Calculated properties

Compound & Symmetry & System & Theory & Remark & Result \\
\hline
theta-Al2O3 & - & hafnium dopant on an aluminum site paired with a vacant oxygen site, charge 0, spin 1/2, on the Al site with 6 O at a mean 1.93 Å and the O site with 3 Al at a mean 1.79 Å, about Cs symmetry, nucleus: O with 2 Al at 1.75 to 1.89 Å and 1 Hf at 2.07 Å, 2.07 Å from the atom with the most spin, mean of 2 alike & r2SCAN on HSE06 geometries & the sign means little, as η is near 1 & ¹⁷O nuclear quadrupole coupling e²Qq/h -2.24 MHz \\
monoclinic HfO2 & P21/c & Sc on Hf's site next to a vacancy of O, charge 0, spin 1/2, on the O site with 3 Hf at a mean 2.08 Å, about C1 symmetry, nucleus: O with 3 Hf at 2.05 to 2.11 Å, 2.11 Å from the atom with the most spin & r2SCAN on HSE06 geometries & the sign means little, as η is near 1 & ¹⁷O nuclear quadrupole coupling e²Qq/h -1.27 MHz \\
HfZrO4 & Pc & Pt on Hf's site, polar orthorhombic phase, Hf and Zr in alternate (001) planes, charge -1, spin 1/2, about C1 symmetry, nucleus: O with 1 Pt at 2.07 Å, 2 Zr at 2.18 to 2.27 Å and 1 Hf at 2.26 Å, 2.07 Å from the atom with the most spin & r2SCAN on HSE06 geometries & - & ¹⁷O nuclear quadrupole coupling e²Qq/h -4.44 MHz; ∫(ρ↑ − ρ↓) dV over the atom's Voronoi cell 0.011 electrons \\
monoclinic ZrO2 & P21/c & Os on Zr's site, charge -3, spin 1/2, about C1 symmetry, nucleus: O with 1 Os at 2.01 Å and 3 Zr at 2.09 to 2.24 Å, 2.01 Å from the atom with the most spin & r2SCAN on HSE06 geometries & this charge is never the stable one; the sign means little, as η is near 1 & ¹⁷O nuclear quadrupole coupling e²Qq/h 1.79 MHz \\
β-Ga2O3 & - & calcium dopant on a gallium site paired with a germanium dopant on a gallium site, charge +1, spin 1/2, on the Ga site with 4 O at a mean 1.84 Å and the Ga site with 6 O at a mean 2.00 Å, about C1 symmetry, nucleus: O with 3 Ga at 1.85 to 1.96 Å, 2.74 Å from the atom with the most spin & r2SCAN on HSE06 geometries & - & ¹⁷O nuclear quadrupole coupling e²Qq/h 6.34 MHz; ∫(ρ↑ − ρ↓) dV over the atom's Voronoi cell 0.061 electrons \\
HfSiO4 & I41/amd & Al on Si's site next to interstitial H, charge +1, spin 1/2, about C1 symmetry, nucleus: O with 1 Si at 1.63 Å and 2 Hf at 2.11 to 2.31 Å, 2.83 Å from the atom with the most spin & HSE & the sign means little, as η is near 1 & ¹⁷O nuclear quadrupole coupling e²Qq/h 2.95 MHz; ηQ 0.94 \\
MgO & - & aluminum dopant on a magnesium site paired with a titanium dopant on a magnesium site, charge +1, spin 1, about C2v symmetry, nucleus: O with 5 Mg at 2.08 to 2.12 Å and 1 Ti at 2.14 Å, 2.14 Å from the atom with the most spin, mean of 2 alike & DD-PBE0 on HSE06 geometries & the sign means little, as η is near 1 & ¹⁷O nuclear quadrupole coupling e²Qq/h -0.53 MHz \\